Calculated properties

Crystal & Symmetry & Case & Theory & Result \\
\hline
ZrInAl & I41/amd & - & DFT-r2SCAN & B_0 100 GPa \\
Rb3TaO4 & Pnma & - & DD-RSH-CAM with spin-orbit coupling & theoretical electronic band gap 7.59 eV \\
NaNdS2 & R-3m & neutral V_S, S-rich & r2SCAN+rVV10 & formation enthalpy 5.15 eV \\
SrGaSn & P63/mmc & (10-12)-oriented surface & r2SCAN+rVV10 & γ_surf 0.92 J/m2 \\
Y8Sc18SnN27 & P-3m1 & - & r2SCANh & formation energy from the elements -1.99 eV per atom \\
Li13Mg3 & Amm2 & - & r2SCAN+rVV10 & mean atomic volume 20.6 Å3/atom \\
BaSiP2 & I-42d & - & the study of doping limits (r2SCAN, against HSE06's band edges) & p-type doping limit relative to the valence band maximum -0.42 eV; n-type Fermi-level pinning position below the conduction band edge 0.08 eV \\
HgGa4Sb4Te & Imm2 & - & DFT-HSE06 & theoretical electronic band gap 0.61 eV \\